Computed values

Be-for-Ni substitution in amorphous Ni60Nb40, site average / r2SCAN meta-GGA (remark: a learned potential made the glass) / atomic magnetic moment of Be 0 μB / separation of the beryllium atom from its closest neighbor 2.15 Å
V2AlC in P6_3/mmc, No. 194, vacancy-mediated beryllium diffusion, occupying the Al lattice site, associated with a missing Al atom / r2SCAN meta-GGA / m_Be at the TS 0 μB / transition-state relaxation volume -2.8 Å³ / nearest beryllium-vanadium distance at the transition state 2.68 Å / nearest beryllium-aluminum distance at the transition state 2.75 Å